Computed values

amorphous Si3N4 with 4.3×10¹⁴ cm⁻² NH2 and 4.3×10¹⁴ cm⁻² NH, HfCl4 adsorbed on a full inhibitor layer of acetylacetone (enol) (bound by Hacac + NH2* → C5H7O2* + NH3; 3.4 per nm²), less one molecule per cell,, surface cell area 1.16 nm² | r2SCAN+rVV10 (remark: not checked against measurements; one patch of a glass that a learned potential made; the slab has a lower form) | molecular adsorption energy, E(surface + molecule) − E(surface) − E(molecule): -1.56 eV
P on S's site in free-standing monolayer PdS2 (pentagonal) | dielectric-dependent range-separated hybrid r2SCAN | equilibrium charge state at midgap: 0.00 e | highest accessible stable charge state q: 1 e | most negative stable charge state: -1 e
gas-phase electron–YI3 collision process yielding the YI2⁺ fragment ion, a neutral I atom and 2 free electrons | CCSD(T)//ωB97X-D3(BJ) (remark: not checked against measurements) | reaction threshold energy from thermochemistry at 0 K: 10.37 eV
CoCl2(10-14), reaction Co(CH3CN)* + CH3CN(g) → Co(CH3CN)2* at a top Co atom (originally bonded to 5 Cl), 1.49 nm² cell | r2SCAN+rVV10 (remark: not checked against measurements) | ΔE of ligand uptake: -0.66 eV
w-CoO(0001) with a bridging OH density of 5.7 × 10¹⁴ cm⁻² (Co native oxide model), reaction [C5H7O2]* + MoCl5 → Cl* + [C5H7O2]MoCl4* at a full inhibitor layer of acetylacetone (enol) (bound by Hacac + OH* → C5H7O2* + H2O; 2.8 per nm²), less one molecule per cell,, surface cell area 1.40 nm² | HSE06-D3(BJ)//r2SCAN+rVV10 (remark: not checked against measurements; in the adsorbed product the ligand only bridges to the surface; its electronic state is in doubt; other bonds change too) | E(adsorbed products) − E(separated reactants): -2.77 eV
TiI4 adsorbed on Si-terminated C54-TiSi2(111) | RPBE//rev-vdW-DF2 (remark: the same calculation in rev-vdW-DF2 missed its lab check; some starts fell apart, so it may be short-lived) | adsorption energy E_ads (negative = bound): 0.15 eV | energy of formation from Ti(s), HI(g) and H2(g): -4.22 eV
gas-phase DEA channel CF2ICF2I + e⁻ → CF2ICF2⁻ (as loosely bound fragments) + I, parent molecule: tetrafluoro-1,2-diiodoethane | ωB97M-V//ωB97X-D3(BJ) (remark: not checked against measurements) | reaction threshold energy from thermochemistry at 0 K: -1.04 eV
Rh ad-cluster of 6 atoms on Cu(100), lowest-energy geometry found, no chemical reaction with the support | r2SCAN+rVV10 (remark: this method missed its lab check) | binding energy per atom relative to isolated adatoms (positive = bound): 0.82 eV | E/atom above the bulk metal: 0.87 eV | energy released per atom on forming the adsorbed cluster from free gas-phase atoms (positive if exothermic): 4.92 eV | splitting energy into 3-atom + 3-atom adsorbed clusters: 1.76 eV
ion-pair process e⁻ + Ni(CO)3(N2) → [Ni(CO)3]⁻ + [N2]⁺ + e⁻ (gas phase) | r2SCAN-D4//ωB97X-D3(BJ) (remark: not checked against measurements) | reaction threshold energy from thermochemistry at 0 K: 14.57 eV
a-InGaO (In:Ga = 1:5), Ga atom (neighbours O at 1.81, 1.86 and 1.87 Å; nearest metal Ga at 2.69 Å; 1.21 Å from the defect) at an O vacancy (charge +1; the missing O was bonded to 3 Ga; nearest metals Ga at 1.2 Å, Ga at 1.8 Å, Ga at 3.3 Å, Ga at 3.6 Å and Ga at 3.6 Å) | HSE06 on r2SCAN geometries (remark: not checked against measurements; a learned potential made the glass; this method's Ga and In couplings were 30 to 70% too small in two measured radicals; the isotropic part lacks core polarization; this form is never the stable one in HSE06) | isotropic hyperfine coupling a_iso of gallium-69: 1188 MHz | principal hyperfine parameter A_ii(⁶⁹Ga), smallest by absolute value: 1141 MHz | ⁶⁹Ga hyperfine principal value (intermediate in magnitude): 1146 MHz | gallium-69 principal hyperfine parameter A of largest magnitude: 1277 MHz
benzotriazole adsorbed on bare Si(100), with buckled dimers (p(2×2)), coverage 0.85 per nm², intact | r2SCAN+rVV10 in VASP (remark: this method missed its lab check) | adsorption energy (negative if bound): -2.25 eV
4H-SiC, defect pair of Be at the Si position and the O interstitial, 4H polytype, charge -2, Cs symmetry, local vibrational mode: the highest of 5, mainly a stretch of C-O | RPBE at r2SCAN's lattice | harm. freq.: 1156 cm-1
cubic Al3 Sc1 in Pm-3m, S bound to the Sc vacancy, S adjacent to 4 Al and 1 Sc, including the cost of creating the vacancy, H2S as S source with H2 as by-product, elemental reservoir for the removed Sc | DFT-r2SCAN (remark: not checked against measurements) | E_sol (no ZPE): 2.99 eV | zero-point-corrected energy of solution ΔE_sol: 2.90 eV
a-InGaZnO (In:Ga:Zn = 2:1:1), Ga atom (bonded to 5 O; 3.65 Å from the defect) at interstitial H (charge +1; as a hydroxyl; nearest metals Ga at 2.5 Å, Zn at 2.6 Å, In at 2.7 Å, Zn at 2.8 Å and In at 3.0 Å) | DFT-r2SCAN (remark: such values missed their lab check; a learned potential made the glass; includes a lasting rearrangement of the glass) | NQCC C_Q for Ga-71: 20.7 MHz | EFG asymmetry parameter η: 0.45
S_O in free-standing monolayer SnO | dielectric-dependent range-separated hybrid r2SCAN (remark: the defect holds the carrier little better than the perfect sheet does; such values missed their lab check) | E(+/0) - E_VBM: 0.92 eV | E_CBM - E(+/0): 4.70 eV | CTL (+1/0) w.r.t. vacuum: -6.13 eV
tetragonal As1 Nb1 in I4_1md, slip along [1-10] on the (001) plane, interlayer distance across the slip plane: 1.97 Å | PBEsol on r2SCAN geometries (remark: not checked against measurements) | unstable stacking fault energy γ_usf with in-plane relaxation also allowed: 1525 mJ/m²
Hf0.5Zr0.5O2:In,Ta (12.5 and 12.5 cat%, respectively) in the monoclinic P21/c phase, cell and ions relaxed to zero stress, single Hf12Zr12In4Ta4O64 SQS cell | r2SCAN+rVV10 (remark: not checked against measurements) | shortest pseudocubic lattice parameter: 5.097 Å | median of the three pseudocubic lattice parameters: 5.197 Å | length of the longest pseudocubic cell edge: 5.262 Å
nitrogen–palladium neutral-atom pair in isolation, head-on approach along the lowest potential curve found, at the stated c.m. energy | scalar-relativistic MP2 (remark: not checked against measurements) | distance of closest approach r_0 at E = 1 eV: 1.408 Å | distance of closest approach r_0 at E = 3 eV: 1.336 Å | distance of closest approach r_0 at E = 10 eV: 1.205 Å | distance of closest approach r_0 at E = 30 eV: 1.032 Å | distance of closest approach r_0 at E = 100 eV: 0.818 Å | distance of closest approach r_0 at E = 300 eV: 0.632 Å
zinc-blende GaAs, P at the As position, zero net charge | DFT-r2SCAN | P-Ga bond length (4 nearest Ga atoms): 2.39 Å | P–Ga bond-stretching force constant (4 nearest Ga neighbours): 5.7 eV/Å²
full-Heusler Ni2HfSn in Fm-3m, geometry optimized at the r²SCAN level | r2SCAN + Boltzmann transport with a constant relaxation time (remark: this method missed its lab check on Hall coefficients for a constant mean free path) | low-field Hall coefficient R_0 at T = 295 K: 1.96 ×10⁻¹⁰ m³/C
a-InGaZnO (In:Ga:Zn = 4:1:1), O atom (of a hydroxyl; neighbours Zn at 2.08 Å (which has 4 O), In at 2.17 Å (5 O), In at 2.31 Å (5 O); H at 1.009 Å; 1.01 Å from the defect) at interstitial H (charge +1; as a hydroxyl; nearest metals Zn at 2.4 Å, In at 2.5 Å, In at 2.6 Å, In at 2.7 Å and In at 2.7 Å), 1 eV line broadening, absolute energy scale set by the measured peak of ZnO | LAK with a full core hole on r2SCAN geometries (remark: such values missed their lab check; a learned potential made the glass) | O K-edge XANES onset energy at σ = 0.25 Mb: 532.87 eV | absorption-weighted mean photon energy ⟨E⟩ at the O K edge from 528 to 548 eV: 539.61 eV | O K-edge XAS peak position (1st of 3 peaks): 534.8 eV | O K-edge XAS peak position (peak 2 of 3): 539.1 eV | oxygen K-edge NEXAFS peak position (3rd peak out of 3): 545.9 eV
an adlayer of Me-amd on Ni/Si-terminated NiSi(010) (axes b < a < c), 1.16 nm² cell, Me-amd: N,N'-dimethylacetamidinate | RPBE//rev-vdW-DF2 (remark: not checked against measurements; at best metastable in rev-vdW-DF2; a forced packing, past saturation) | adlayer formation energy per adsorbate at 4.3 nm⁻², from CH4(g), NH3(g) and H2(g): 6.35 eV
low-density amorphous InGaZnO4 (5.53 g/cm³), Zn atom (bonded to 4 O; 3.15 Å from the defect) at an O vacancy holding one H (charge -1; as H on metal; the missing O was bonded to 2 In and 1 Zn; nearest metals In at 2.0 Å, In at 2.1 Å, Zn at 2.7 Å, Zn at 3.5 Å and In at 3.6 Å) | HSE06 on r2SCAN geometries (remark: such values missed their lab check; a learned potential made the glass; it may ionize in a larger cell; metals trap two of the electrons, and in HSE06 such forms are almost never as stable as charge +1) | nuclear quadrupole coupling constant C_Q of ⁶⁷Zn: -22.2 MHz
gas-phase dissociation GeF4(py)⁺ (in loosely held pieces) → GeF4 + pyridine⁺, py: pyridine | ωB97M-V//ωB97X-D3(BJ) (remark: not checked against measurements) | fragmentation energy at 0 K: 0.15 eV
aqueous cleavage of the Ge-H bond of GeH(GeH3)2-H (a cluster model of germanium) by water (helped by H3PO4), 3 extra explicit H2O, [etchant] = 1 M, direct route, no adduct | ωB97M-V/SMD//B3LYP-D4 (remark: this method missed its lab check) | electronic energy of the transition state relative to the separated reactants (Ge-O forms, Ge-H breaks and 3 H transfers): 101.2 kJ/mol | electronic energy change from the isolated reactants to the product complex: -10.3 kJ mol⁻¹
monoclinic HfO2, Ti interstitial, q = +3, S = 1/2, approximately C1 symmetry | PBEsol on HSE06 geometries | total spin population on the Hf atoms: 0.17 electrons | total spin population on the O atoms: 0.19 electrons | total spin population on the Ti atoms: 0.64 electrons
P-doped silica glass (PSG, atomic P/Si = 1/8, Si32P4O74 supercell), reaction P=O + NH3 → P(NH2)-OH of one molecule with one P=O bond, one site chosen for a low-lying TS, bond length 1.45 Å, attacked P neighbors: 4 O, double-bond O neighbors: 1 P | r2SCAN+rVV10 (remark: barely checked against measurements; the glass is a bond-switching model; probably about 0.2 eV too low, to judge by coupled cluster on molecules) | transition-state energy relative to the gas-phase molecule and pristine glass: 1.10 eV
amorphous In-Ga oxide (In:Ga = 1:1), Ga atom (neighbours O at 1.82, 1.86 and 1.96 Å; H at 1.61 Å; nearest metal Ga at 2.86 Å; 1.61 Å from the defect) at interstitial H (charge -1; as H on metal; nearest metals Ga at 1.6 Å, Ga at 2.0 Å, Ga at 2.8 Å, In at 3.2 Å and In at 3.2 Å) | HSE06 on r2SCAN geometries (remark: such values missed their lab check; a learned potential made the glass; usually not the lowest form at this charge) | NQCC C_Q for Ga-71: 25.5 MHz | EFG asymmetry parameter η: 0.76
cubic Al1 Ni1 in Pm-3m, Al vacancy defect | PBEsol + dilute-defect thermodynamics (remark: not checked against measurements) | effective E_f of the defect in stoichiometric material at low T: 1.86 eV
bare Cu(111) vs. methylated amorphous SiO2 standing in for SiOCH, σ(Si-CH3) = 2.8 nm⁻², σ(OH) = 1.4 nm⁻², initial uptake of bis(ethylcyclopentadienyl)ruthenium after the inhibitor benzotriazole (100 Pa; a layer with a one-molecule gap in each cell wherever it stays), p_precursor = 10 Pa | transition-state theory on rev-vdW-DF2//r2SCAN+rVV10 (no better than guessing on published processes) (remark: this method missed its lab check on sticking probabilities; first steps on ideal surfaces, not a film's selectivity; one patch of a glass that a learned potential made; the slab may have a lower form; this approach missed its lab check on selectivity; uptake on Cu(111) may be too high; uptake on SiOCH may be too high) | log10[uptake rate on Cu(111) / uptake rate on SiOCH] at 250 °C: -7.0 | log10[uptake rate on Cu(111) / uptake rate on SiOCH] at 350 °C: -6.4
reactant complex of the gas-phase reaction Si(CH3)2(N(CH3)2)2 + cyclo[OSiH2OSiH2] → Si(CH3)2(N(CH3)2)(OSiH2OSiH2N(CH3)2), singlet; second reactant: a molecular model of a siloxane ring of two Si; surface modeled: silica | r2SCAN-D4//ωB97X-D3(BJ) (remark: not checked against measurements) | relative enthalpy ΔH at 298 K (isolated reactants taken as zero): -53.6 kJ mol⁻¹
gas-phase electron-impact dissociative ionization SiCl(NH2) + e⁻ → Cl⁺ + Si(NH2) + 2e⁻ | r2SCAN-D4//ωB97X-D3(BJ) (remark: not checked against measurements) | reaction threshold energy from thermochemistry at 0 K: 17.50 eV